We ran PBEsol on ScAu5 (C2/m, #12) and found that its mean atomic volume is 17.3 Å3/atom.
We ran r2SCAN on K3TaSe2Po2 (Fmm2, #42) and found that its calculated largest gap near EF is 1.583 eV and its calculated occupied-unoccupied gap is 1.583 eV.
We ran r2SCAN on Sn3Si3N8 (Pm, #6) and found that its average electron effective mass is 0.31 mₑ.
When a neutral phosphorus monovacancy (VP) (next to 3 Hf and 6 Rh) in HfRhP (P31m, #157) (27 atoms per supercell) is calculated with r2SCAN, the average outward relaxation of the first-neighbor shell around the defect is -0.057 Å and the maximum displacement of a host atom from its unrelaxed position is 0.369 Å.
When the (010) face of Lu2ZrO5 (Cmcm, #63) (10.9-Å-thick slab) is calculated with r2SCAN+D3(BJ)-ATM, the surface formation energy is 1.43 J/m2.
We ran r2SCAN on a neutral germanium antisite on the gold site (GeAu) (site 2 of 3) in La2Au4AgGe3 (P-4m2, #115) (30-atom supercell, elemental reference states) and found that its energy of formation is 0.90 eV.
We ran r2SCAN+rVV10 on a neutral sodium monovacancy (VNa) in NaFeAlH6 (P312, #149) (72-atom supercell, elemental reference states) (remark: doubtful: it includes the strain energy of another functional's geometry) and found that its energy of formation is 2.55 eV.
When Na substituting for Te in hexagonal GaTe (P63/mmc) (1 in 16) is calculated with HSE06+D3(BJ) (remark: doubtful: it includes the strain energy of another functional's geometry), the substitution energy is 1.78 eV.